DFT results

YScMnNiIr (Pmmm, no. 47); r²SCAN; heat of formation: -0.54 eV per atom
Hg2CdO2 (R-3m, no. 166); HSE06; calculated minimum direct band gap: 1.52 eV; calculated fundamental gap including spin–orbit effects: 1.36 eV
NbV7O8 (I-42m, no. 121); HSE06; density ρ: 5.99 g/cm³; ΔE vs. competing phases: 134 meV/atom
fresnoite (Ba2TiSi2O8); HSE06; calculated band-gap energy: 5.92 eV
Ta2Nb4C5 (C2/m, no. 12); r²SCAN; G: 172 GPa; Young's modulus: 422 GPa
HoNiPb5 (P2/m); r²SCAN; heat of formation: -0.17 eV per atom
Y2SnBi (R-3m); r²SCAN; magnetic moment per atom: 0.00 μ_B/atom
Na4Li2Cu4SiTe7 (C2221, no. 20); HSEsol; heat of formation: -0.61 eV per atom
MgPtSn2 (R3m); r²SCAN; heat of formation: -0.47 eV per atom
Ba2Fe3IrAs4 (P4/nmm, no. 129); r²SCAN; mean atomic volume: 21.4 Å³ per atom
Pt3P4 (P21/c, no. 14), spin-paired calculation; r²SCAN+rVV10; heat of formation: -0.64 eV per atom
Ti2Zn5Sn (P4/mmm, no. 123); r²SCAN; magnetic moment per atom: 0.00 μ_B/atom
Bi2FeO5 (P1); r²SCAN+U+rVV10; heat of formation: -1.38 eV per atom
V2C18SbTe3 (P-3m1, no. 164); r²SCAN (remark: the magnetic order is undecided); maximum local magnetic moment: 1.62 μ_B; net magnetization: 0.07 T; absolute value of the spin polarization at E_F: 61 %; min(E_non-FM) − E_FM: 0.0 meV per magnetic atom
CoMnTe (F-43m), (210) surface; r²SCAN; WF: 3.89 eV
Mn3Ir (I4/mmm); r²SCAN; maximum local magnetic moment: 3.70 μ_B; net magnetization: 0.00 T; absolute value of the spin polarization at E_F: 0.00 %; min(E_non-FM) − E_FM: -259 meV per magnetic atom; vs expt.: Mn3Ir (L12 (AuCu3 type), Pm-3m): ordered moment = 2.6 μB (for Mn)